Calculated properties

Within r2SCAN+rVV10//rev-vdW-DF2, H loss from cyclo[C(CH2CH3)CH2CH2CH2CH2CH]* to the surface, giving cyclo[C(CH2CH3)CH2CH2CH2CHCH]* + H*, on Ru(10-15) (remark: not checked against measurements) is found to have a reaction energy relative to isolated adsorbed species, without coadsorbate interactions of -0.71 eV.